Calculated properties

Crystal  Space group  Functional  Result  experiment
NpTcB4  Cmmm  r²SCAN  density ρ 10.07 g/cc; cohesive energy 6.52 eV/atom; Fermi-level density of states 0.367 per eV per atom  -
Ba2SnTe4  I-42m  r²SCAN  density ρ 5.17 g/cc; energy above the lowest-energy combination of other phases 67 meV/atom; cohesive energy 3.59 eV/atom  -
RbRhSn3  P63/mmc  r2SCAN+rVV10  density ρ 7.11 g/cc; energy above the lowest-energy combination of other phases 166 meV/atom; cohesive energy 3.66 eV/atom; Fermi-level density of states 0.27 per eV per atom  -
D019 Mg0.75Cd0.25  -  r²SCAN  density ρ 3.60 g/cc; energy above the lowest-energy combination of other phases -20 meV/atom; cohesive energy 1.63 eV/atom; Fermi-level density of states 0.28 per eV per atom  -
TlPb2SbO4  Pmm2  r2SCAN+rVV10  density ρ 8.61 g/cc; cohesive energy 4.08 eV/atom  -
orthorhombic perovskite NaVF3  -  r2SCAN+rVV10  density ρ 3.65 g/cc; energy above the lowest-energy combination of other phases -9 meV/atom; cohesive energy 4.80 eV/atom  -
Gd4C2H2Se  R-3m  r²SCAN  density ρ 7.78 g/cc; energy above the lowest-energy combination of other phases 16 meV/atom; cohesive energy 5.17 eV/atom  -
PaOF3  C2  r2SCAN+rVV10  density ρ 7.67 g/cc; cohesive energy 6.49 eV/atom  -
LiTlO2  P3m1  r²SCAN  density ρ 7.12 g/cc; cohesive energy 3.47 eV/atom  -
HfO2  P63/mmc  r²SCAN  density ρ 11.25 g/cc; energy above the lowest-energy combination of other phases 654 meV/atom; cohesive energy 7.16 eV/atom  HfO2 (monoclinic, P21/c): cohesive energy = 7.81 eV per atom (atomization enthalpy at 298 K, thermochemical cycle); HfO2 (phase not stated): density = 10.1 g/cm³
Gd2MoO6  Ccce  PBE  density ρ 6.83 g/cc; energy above the lowest-energy combination of other phases -17 meV/atom; cohesive energy 6.50 eV/atom  -
ZrNb2N  P4/nmm  r²SCAN  density ρ 7.86 g/cc; energy above the lowest-energy combination of other phases 42 meV/atom; cohesive energy 6.76 eV/atom; Fermi-level density of states 0.52 per eV per atom  -
MnCo2P2  I4/mmm  r²SCAN  density ρ 6.34 g/cc; cohesive energy 4.34 eV/atom; Fermi-level density of states 0.407 per eV per atom  -
LiCo2CrS4  R-3m  r²SCAN  density ρ 3.73 g/cc; cohesive energy 4.15 eV/atom  -
LaCuGeSe4  I-4  r2SCAN+rVV10  density ρ 5.61 g/cc; cohesive energy 4.32 eV/atom  -
PbSiO3  Pna21  r²SCAN  density ρ 5.86 g/cc; cohesive energy 5.55 eV/atom  PbSiO3 (phase not stated): density = 6.49 g/cm³ (given as specific gravity)
Ra2PaTiO6  Fm-3m  r²SCAN  density ρ 8.78 g/cc; energy above the lowest-energy combination of other phases -7 meV/atom; cohesive energy 6.50 eV/atom  -
HfGa3  I4/mmm  PBE  density ρ 9.32 g/cc; energy above the lowest-energy combination of other phases -27 meV/atom; cohesive energy 3.95 eV/atom; Fermi-level density of states 0.27 per eV per atom  -
KPd2As2  I4/mmm  r²SCAN  density ρ 5.93 g/cc; energy above the lowest-energy combination of other phases 48 meV/atom; cohesive energy 3.44 eV/atom; Fermi-level density of states 0.49 per eV per atom  -
YIn2N3  Cmc21  r²SCAN  density ρ 6.10 g/cc; energy above the lowest-energy combination of other phases 83 meV/atom; cohesive energy 4.52 eV/atom  -
Mn6Ni16Si7 G-phase  -  r²SCAN  density ρ 7.22 g/cc; energy above the lowest-energy combination of other phases -41 meV/atom; cohesive energy 4.88 eV/atom; Fermi-level density of states 0.56 per eV per atom  -
Ba2Ca(BO3)2  C2/m  r²SCAN  density ρ 4.72 g/cc; energy above the lowest-energy combination of other phases -35 meV/atom; cohesive energy 6.34 eV/atom  -
NaB2CN  Pbcm  r²SCAN  density ρ 2.22 g/cc; energy above the lowest-energy combination of other phases -11 meV/atom; cohesive energy 5.84 eV/atom  -
TlMnTe2  P-3m1  r²SCAN  density ρ 7.26 g/cc; cohesive energy 2.90 eV/atom; Fermi-level density of states 0.362 per eV per atom  -
RaSrAt4  Pm  r²SCAN  density ρ 6.16 g/cc; energy above the lowest-energy combination of other phases 30 meV/atom  -
Rb2Tl2In  P1  r2SCAN+rVV10  density ρ 6.08 g/cc; cohesive energy 1.98 eV/atom  -
PdBrF  P21  r2SCAN+rVV10  density ρ 5.75 g/cc; energy above the lowest-energy combination of other phases 42 meV/atom; cohesive energy 3.14 eV/atom  -
Zn2Mn3OsO8  R-3m  r²SCAN  density ρ 6.55 g/cc; cohesive energy 4.79 eV/atom; Fermi-level density of states 0.236 per eV per atom  -
Mg2TiO3(TeO3)  P-3  r2SCAN+rVV10  density ρ 4.30 g/cc; energy above the lowest-energy combination of other phases 18 meV/atom; cohesive energy 5.42 eV/atom  -
NaHS  Ama2  r²SCAN  density ρ 1.41 g/cc; energy above the lowest-energy combination of other phases 7 meV/atom; cohesive energy 2.93 eV/atom  NaHS (rhombohedral, R-3m): density = 1.79 g/cm³
Er7Ir2Po2  Imm2  r²SCAN  density ρ 11.10 g/cc; energy above the lowest-energy combination of other phases -19 meV/atom; Fermi-level density of states 0.61 per eV per atom  -
Rb3PdH5  P4/mbm  r²SCAN  density ρ 3.40 g/cc; energy above the lowest-energy combination of other phases -1 meV/atom; cohesive energy 2.33 eV/atom  -